Al2 Na1 O6 Ta1 (R-3, No. 148) by BEEF-vdW → theoretical Eg (direct) 4.514 eV
C6 Co1 Cs2 N6 Na1 (Fm-3m, No. 225), ε_biax = +1.2% in the (001) plane by HSE → theoretical Eg (direct) 6.821 eV, elastic strain energy 1.075 meV atom⁻¹, half-trace of the in-plane stress tensor (compression negative) 0.607 GPa
cyclododecasulfur (sulfur), ε_biax = +3% in the (001) plane by GW (G0W0 from r2SCAN) → theoretical Eg (direct) 4.043 eV
CdHg3S4 (P-43m), +3% biaxial strain in the (110) plane by r2SCANh → theoretical Eg (direct) 0.530 eV
Be2 Hg1 Te3 (Imm2, No. 44) by MN15 → theoretical Eg (direct) 3.451 eV
Ga7AlS8 (P3m1) by HSE06+D3(BJ) → theoretical Eg (direct) 2.787 eV, mh* (harmonic average over directions) 0.507 m₀
HgMgSeTe (R3m) by PBEsol0 → theoretical Eg (direct) 1.274 eV
Cu3 N1 O3 Se1 (R3c, No. 161) by M06-2X → theoretical Eg (direct) 5.197 eV
C34H42N6NiS4 (P-1), at 3 GPa by DD-r2SCANH → theoretical Eg (direct) 2.120 eV
BaCa3S4 (Cmmm) by HSE → theoretical Eg (direct) 3.244 eV
C6H12N2O8 (P-1, No. 2), under 4 GPa pressure by vdW-DF-cx → theoretical Eg (direct) 3.901 eV
NbPO5 (P4/nmm) by GGA-PBEsol → theoretical Eg (direct) 3.585 eV
O2 Sc1 Tl1 (Ima2, No. 46) by r2SCANh → theoretical Eg (direct) 3.833 eV
O8 Sn1 Sr6 (Fm-3m, No. 225) by B1WC → theoretical Eg (direct) 4.017 eV
gold(III) chloride (AuCl3) (P2_1/c, No. 14), ε_biax = +3% in the (001) plane by HSE06@PBE → theoretical Eg (direct) 2.598 eV
Ca2 Sr1 Te3 (P-3m1, No. 164) by HSE12s → theoretical Eg (direct) 3.342 eV, median optical transition energy E_med 5.810 eV